CaNi2Sb2 in #129 was studied in PET-OMat-S (machine-learned potential), where its ΔE (vs. I4/mmm phase) equals -33.57 meV per atom.

Within HSE06, PuGa in #166 (remark: not the ground state; doubtful: it includes the strain energy of another functional's geometry) is found to have a ΔE (vs. I4/mmm phase) of 536.9 meV per atom.

tin(II) telluride in #216 was studied in SCAN (remark: doubtful: it includes the strain energy of another functional's geometry), where its ΔE (vs. I4/mmm phase) equals 245.2 meV per atom.

Ag2Cu5 in I4/mmm (started as Immm) was studied in vdW-DF-C09 (remark: doubtful: it includes the strain energy of another functional's geometry), where its ΔE (vs. I4/mmm phase) equals 0.56 meV per atom.

TaMo6 in Fmmm was studied in HISS (remark: doubtful), where its ΔE (vs. I4/mmm phase) equals 71.26 meV per atom.

Ag2Zn5Al in #139 (initially I4mm) was studied in WC (remark: doubtful: it includes the strain energy of another functional's geometry), where its ΔE (vs. I4/mmm phase) equals 0.030 meV per atom.

Within WC, PtAg3 in P63/mmc (started as P63/mmc) (remark: doubtful: it includes the strain energy of another functional's geometry) is found to have a ΔE (vs. I4/mmm phase) of 158.8 meV per atom.

Within r²SCAN+D4, HgF in F-43m (remark: doubtful: it includes the strain energy of another functional's geometry) is found to have a ΔE (vs. I4/mmm phase) of 465.2 meV per atom.

tin monoselenide in #194 was studied in WC (remark: doubtful: it includes the strain energy of another functional's geometry), where its ΔE (vs. I4/mmm phase) equals 11.55 meV per atom.

xenon difluoride in #225 was studied in PET-MAD-S 1.6 (machine-learned potential) (remark: doubtful: it includes the strain energy of another functional's geometry), where its ΔE (vs. I4/mmm phase) equals 860.5 meV per atom.